Simulation summary

Calculations on gaseous POI2⁺ (cation of: diiodooxophosphorus) with ωB97M-V//ωB97X-D3(BJ) yield a ground-state spin multiplicity of 1. With ωB97M-V//ωB97X-D3(BJ), we obtain for gaseous SiMe2(tBu) (name: (tert-butyl)dimethylsilicon) (remark: not checked against measurements) a vertical ionization energy of 6.92 eV, an adiabatic ionization energy of 5.90 eV, a vertical electron affinity of 0.42 eV and an anion vertical detachment energy of 1.55 eV.